Crystal & Symmetry & System & Theory & Remark & Result \\
\hline
Ce$_2$STeH$_2$ & P$\bar{3}$m1 & - & DFT-PBEsol & doubtful & density of states within about 0.2 eV of the Fermi energy 2.539 states/eV per atom \\
V$_6$GeSi & Pm$\bar{3}$ & at 6 GPa & DFT (LDA) & - & density of states within about 0.2 eV of the Fermi energy 1.512 states/eV per atom \\
MnNiY & Pmma & - & OFR2 & - & density of states within about 0.2 eV of the Fermi energy 1.231 states/eV per atom \\
PbCd$_3$S$_3$Se & P4/mmm & - & DFT-HSE06 & - & density of states within about 0.2 eV of the Fermi energy 0.080 states/eV per atom \\
AgAlF$_6$ & R$\bar{3}$ & -3% uniaxial strain along [0001], other dimensions held & HLE17 & doubtful: the average over energy may be far from the value at the Fermi level itself, and can even change the other way & density of states within about 0.2 eV of the Fermi energy 1.344 states/eV per atom \\
V$_2$Ca$_2$S$_3$O$_3$ & Fmm2 & - & DFT (LDA) & not the ground state & density of states within about 0.2 eV of the Fermi energy 0.488 states/eV per atom; spin polarization near E$_F$ 50.63 %; maximum site-projected spin moment 0.737 μB \\
Pt5PbP & P4/mmm & +2.4% biaxial strain in the (110) plane, other dimensions held & HSEsol+SOC & - & density of states within about 0.2 eV of the Fermi energy 0.297 states/eV per atom \\
CuTa$_5$ & P4/mmm & - & BLYP & - & density of states within about 0.2 eV of the Fermi energy 1.069 states/eV per atom \\
GaZn$_2$AuBa & I4mm & - & DFT-HSE06 & - & density of states within about 0.2 eV of the Fermi energy 0.486 states/eV per atom; C$_{11}$ 99.06 GPa; C$_{12}$ 15.32 GPa; C$_{13}$ 46.37 GPa; C$_{33}$ 74.00 GPa; C$_{44}$ 24.88 GPa \\
Pd$_3$Ru & Pm$\bar{3}$m & on the lattice of FePd3 & DFT (LDA) & - & density of states within about 0.2 eV of the Fermi energy 1.564 states/eV per atom \\
MoCr$_4$Nb$_2$Ta & Pmmm & - & DFT-r2SCAN & - & density of states within about 0.2 eV of the Fermi energy 0.632 states/eV per atom; Hill shear modulus 79.31 GPa; polycrystalline Young's modulus (Hill) 212.8 GPa; Voigt-Reuss-Hill Poisson ratio ν$_{VRH}$ 0.342; isotropic aggregate V$_P$ 5.843 km/s; speed of sound (shear waves, polycrystal) 2.866 km/s \\
TiSTe & P3m1 & +1.2% biaxial strain in the (0001) plane & r2SCAN+D3(BJ) & - & density of states within about 0.2 eV of the Fermi energy 0.375 states/eV per atom; E(ε) − E(0) 2.389 meV per atom; average in-plane normal stress (+ tensile, − compressive) 1.554 GPa \\
SnAgCs$_2$Br$_5$Cl & I4mm & - & DFT-PBEsol & - & density of states within about 0.2 eV of the Fermi energy 0.119 states/eV per atom; Hill shear modulus 11.68 GPa; polycrystalline Young's modulus (Hill) 30.93 GPa; C$_{11}$ 42.83 GPa; C$_{12}$ 25.89 GPa; C$_{13}$ 18.84 GPa \\
NbIr$_2$Ge$_2$ & I4/mmm & - & DFT-HSE06 & - & density of states within about 0.2 eV of the Fermi energy 0.298 states/eV per atom \\
Mo$_2$W$_3$Nb$_3$ & Cmm2 & - & DFT-PBEsol & - & density of states within about 0.2 eV of the Fermi energy 0.565 states/eV per atom \\
ReCrO$_6$ & P4/mmm & - & DFT-PBEsol & - & density of states within about 0.2 eV of the Fermi energy 0.291 states/eV per atom \\
HgS & Pm$\bar{3}$m & - & mBEEF & - & density of states within about 0.2 eV of the Fermi energy 1.003 states/eV per atom; mean Fermi velocity ⟨v$_F$⟩ 3.937 10⁵ m/s \\
Ga$_2$AlNi$_3$ & P4/mmm & at 2.5 GPa & DFT-r2SCAN & - & density of states within about 0.2 eV of the Fermi energy 0.413 states/eV per atom \\
Al$_3$Hf$_4$ & P6/mmm & - & LAK & - & density of states within about 0.2 eV of the Fermi energy 0.337 states/eV per atom \\
Ni$_3$Mo & Pmmn & +2.4% biaxial strain in the (001) plane, other dimensions held & DFT (LDA) & - & density of states within about 0.2 eV of the Fermi energy 0.859 states/eV per atom \\
AgPd$_3$Nb$_2$ & P4mm & on the lattice of Hf2Pd3Ag & DFT-r2SCAN & - & density of states within about 0.2 eV of the Fermi energy 0.688 states/eV per atom; C$_{11}$ 152.8 GPa; C$_{12}$ 175.7 GPa; C$_{13}$ 104.5 GPa; C$_{33}$ 216.6 GPa; C$_{44}$ 56.73 GPa \\
PtCo$_4$Fe & P6/mmm & - & PBEsol+SOC & - & density of states within about 0.2 eV of the Fermi energy 0.831 states/eV per atom; maximum site-projected spin moment 2.678 μB; largest absolute orbital contribution to an atom's magnetic moment 0.078 μB \\
Ag$_5$Ge & R32 & - & DFT-HSE06 & - & density of states within about 0.2 eV of the Fermi energy 0.264 states/eV per atom \\
Si$_4$C$_3$Ge & Pm & - & DFT (LDA) & - & density of states within about 0.2 eV of the Fermi energy 0.125 states/eV per atom \\
Pd2PtAuZn & Cmcm & - & DFT-HSE06 & - & density of states within about 0.2 eV of the Fermi energy 0.369 states/eV per atom \\
Co3Pt5 & Pmm2 & on the lattice of Co3Ni5 & DFT-HSE06 & - & density of states within about 0.2 eV of the Fermi energy 0.365 states/eV per atom; spin polarization near E$_F$ -18.57 %; maximum site-projected spin moment 2.114 μB \\
ε-Ti$_2$N & - & - & rSCAN & - & density of states within about 0.2 eV of the Fermi energy 0.460 states/eV per atom \\
Cu3AsS4 & P-43m & - & SCAN & - & density of states within about 0.2 eV of the Fermi energy 0.286 states/eV per atom \\
AlCu$_2$Ti & P6$_3$/mmc & - & WC & - & density of states within about 0.2 eV of the Fermi energy 0.445 states/eV per atom \\
PtHf$_2$Ge & P2$_1$/m & - & vdW-DF3-opt1 & - & density of states within about 0.2 eV of the Fermi energy 0.648 states/eV per atom \\
Li5AgCu & Imm2 & - & HISS & - & density of states within about 0.2 eV of the Fermi energy 0.296 states/eV per atom \\
ScHf2VC4 & P2/m & on the lattice of ScHf2TaC4 & BEEF-vdW & - & density of states within about 0.2 eV of the Fermi energy 0.210 states/eV per atom \\